Fe (iron) (space group I4/mmm, no. 139), neutral boron at an interstitial site (B$_{\mathrm{i}}$), supercell size: 32 atoms by PBE -> largest displacement of a host atom 0.184 angstrom
ordered Ge$_{0.3}$Si$_{0.7}$ (space group Cm, no. 8), neutral antisite germanium on the silicon sublattice (Ge$_{\mathrm{Si}}$) (site 7 of 7), supercell size: 30 atoms, chemical potential limit: Si-rich by MS2 (remark: doubtful: it includes the strain energy of another functional's geometry) -> E$_{f}$ -0.09 eV
Zn$_{3}$SO$_{2}$ (space group Cmc2$_{1}$, no. 36) by PBE0@PBE -> calculated electronic band gap 3.39 eV
ordered InSe$_{0.75}$S$_{0.25}$ (space group P3m1, no. 156), substitutional gallium on the indium site (Ga$_{\mathrm{In}}$) (site 2 of 4), 1 of 16 replaced by PBE+D3(BJ) -> substitution energy E$_{sub}$ -0.08 eV
Sb4SSe2Te3, neutral Se vacancy (3-fold site) in a sheet, 20-atom cell, from the pure elements by PET-OMat-S+D3(BJ) (machine-learned potential) -> E$_{f}$ 1.26 eV
hexagonal germanium dioxide(0001) surface, slab thickness = 5.8 Å by rigid-ion Morse (force field) -> E$_{surf}$ 2.29 J m-2
ordered Mg$_{0.5}$Cd$_{0.5}$In$_{2}$O$_{4}$ (space group F$\bar{4}$3m, no. 216) by SevenNet-0+D3(BJ) (machine-learned potential) -> formation energy -1.75 eV/atom
ordered GaTe$_{0.5}$Se$_{0.5}$ (space group Cm, no. 8), ultrathin sheet, layer count 2 by PBE+D3(BJ) (remark: doubtful) -> ionization potential (IP) 5.29 eV
ZrGeO$_{4}$ (zirconium germanate), (001)-oriented slab, thickness ≈ 11 Å by HSE06@PBE -> ionization potential (IP) 8.82 eV
PtSeTe(11$\bar{2}$0) surface (space group P3m1, no. 156), slab thickness = 9.8 Å by PBEsol -> DOS within ~0.2 eV of E$_{F}$ 0.289 states/eV per atom
ScTlS$_{2}$(11$\bar{2}$0) surface (space group P6$_{3}$/mmc, no. 194), slab thickness = 3.7 Å by r2SCAN -> mean nearest-neighbour (NN) spacing 2.617 angstrom, vertical distance between the film's topmost and bottommost nuclei 2.272 angstrom, min. internuclear distance 2.449 angstrom
TiGeSi (space group C2/c), (001) surface, 8.6 Å film by PBEsol -> DOS within ~0.2 eV of E$_{F}$ 0.859 states/eV per atom